First-principles data

tetragonal ScZr$_{4}$ [No. 87]; HSEsol; volume 22.8 Å³/atom
cubic Zn$_{2}$Ge [No. 225]; DFT (LDA); formation energy 0.10 eV/atom
orthorhombic Cd$_{2}$Be$_{3}$S$_{3}$Se$_{2}$ [No. 44]; HSEsol; calculated smallest direct gap 2.766 eV
orthorhombic Cu$_{2}$GeTe$_{3}$ [No. 44], +2% biaxial strain parallel to (010), zero out-of-plane strain; DFT (LDA); density of states within about 0.2 eV of the Fermi level 0.215 states/eV per atom
rhombohedral Mo$_{2}$Ru$_{4}$AgAl [No. 166], -3.6% uniaxial strain parallel to [0001]; PET-OMat-S (machine-learned potential); volume 14.5 Å³/atom
rhombohedral Cd$_{2}$HgBe$_{2}$Se$_{5}$ [No. 160], keeping the Cd$_{2}$HgBe$_{2}$S$_{5}$ lattice; DFT-HSE06; calculated smallest direct gap 1.665 eV
tetragonal Sr$_{2}$Mg$_{2}$SiGe [No. 99], -0.75% uniaxial strain parallel to [110]; optB88-vdW; volume 26.3 Å³/atom
monoclinic CaMgAsO$_{4}$F [No. 15], P = 8 GPa; DFT-HSE06; calculated band gap 6.73 eV
cubic ScNbCo$_{4}$ [No. 216]; r²SCAN+rVV10; formation energy -0.06 eV/atom
tetragonal AgZnBiO$_{4}$ [No. 82]; DFT-PBEsol; density of states within about 0.2 eV of the Fermi level 0.302 states/eV per atom
CsMgAgS2 [Cmme]; DFT-PBEsol (remark: doubtful); hole mass (harmonic mean over directions) 0.571 m_e
monoclinic Ca$_{2}$Ge$_{4}$AsP$_{3}$ [No. 6], [010]–[001] shear strain: +6.75%; r²SCAN+rVV10+SOC; density of states within about 0.2 eV of the Fermi level 0.068 states/eV per atom; energy relative to the unstrained cell 20.45 meV/atom; shear stress 4.651 GPa
tetragonal KBaSeBr [No. 123]; DFT (LDA); calculated band gap 2.00 eV
rhombohedral Sr$_{4}$Te$_{3}$ [No. 166], -2% uniaxial strain parallel to [11$\bar{2}$0]; DFT-r2SCAN; lowest optical phonon at the zone centre (negative if imaginary) 37.63 cm⁻¹
TaW [Cmmm]; MACE-MPA-0 (machine-learned potential); volume 17.0 Å³/atom
orthorhombic Ti$_{2}$Nb$_{2}$SeS [No. 74], [010]–[001] shear strain: +2.25%; rVV10; lowest optical phonon at the zone centre (negative if imaginary) 66.85 cm⁻¹
trigonal Cd$_{2}$HgZnS$_{4}$ [No. 156]; HISS; electron effective mass 0.17 m_e
MgSeO4 [I-4], +0.75% biaxial strain in the (001) plane; HSE06+BSE; binding energy of the lowest direct exciton 2.970 eV; energy of the lowest bright exciton 4.704 eV; refractive index at 589 nm with excitons 1.566
rhombohedral Li$_{2}$OsCl$_{6}$ [No. 148]; r²SCAN+rVV10; magnetic moment 0.22 μB/atom
tetragonal NaZnP [No. 129]; M11-L; calculated band gap 1.04 eV
orthorhombic CdZnTe$_{2}$ [No. 25]; DFT-PBEsol; calculated band gap 0.84 eV
tetragonal TaNbZnNi [No. 99]; PET-OMat-S (machine-learned potential); elastic constant C44 70.79 GPa; Poisson's ratio (Hill average) 0.391; longitudinal speed of sound in a polycrystal 4.425 km/s; transverse speed of sound in a polycrystal 1.874 km/s; elastic Debye temperature 253.8 K
Pb2Zn3S2Te3 [R3m]; DFT-r2SCAN (remark: without LO-TO splitting); highest zone-center phonon 291 cm-1
orthorhombic Ag$_{2}$O$_{3}$ [No. 43], -3% biaxial strain parallel to (100), zero out-of-plane strain; r²SCAN+rVV10; calculated band gap 0.82 eV
cubic ZrPtGe [No. 216]; mBJ; hole mass (harmonic mean over directions) 0.396 m_e
trigonal Mo$_{3}$S$_{4}$Se$_{2}$ [No. 156]; DFT (LDA); density of states within about 0.2 eV of the Fermi level 0.432 states/eV per atom
monoclinic Sr$_{2}$CaNi$_{3}$Si$_{6}$ [No. 12]; r²SCAN+rVV10; calculated band gap 0.00 eV
tetragonal Mn$_{2}$CdGe [No. 107]; DFT-r2SCAN (remark: doubtful: the cells may be in different spin or electronic states, so their differences needn't come from the stated change); formation energy 0.35 eV/atom
trigonal CsRbLiInH$_{6}$ [No. 156], -0.8% (0001) biaxial strain; DFT-r2SCAN; energy relative to the unstrained cell 0.325 meV/atom; mean in-plane stress, positive in tension -0.388 GPa
hexagonal LaCO$_{3}$F [No. 189], [0001]–[11$\bar{2}$0] shear strain: +1.2%; HISS+SOC; calculated band gap 7.84 eV
O1-NiO$_{2}$; r²SCAN+D3(BJ); volume 9.7 Å³/atom
YScGeO5 [C2/c]; r²SCAN+D3(BJ)-ATM; hole mass (harmonic mean over directions) 1.140 m_e